First-principles data

r²SCAN gives AlC₂Tc (#194) a magnetization M of 0.00 μB per atom.
r2SCAN+rVV10 predicts that GaSbSn₃ (#12) has a magnetization M of 0.00 μB per atom.